r2SCAN+D3(BJ) predicts that Sc4Al3N7 (R3m, rhombohedral) has an orientationally averaged electronic relative permittivity εr,∞ of 7.746 and a polarization-averaged long-wavelength refractive index of 2.783.